First-principles data

Compound; Symmetry; Method; Density of states within about 0.2 eV of the Fermi level [states/eV per atom]
Al2MoC2; P-6m2, No. 187; DFT-LDA; 0.410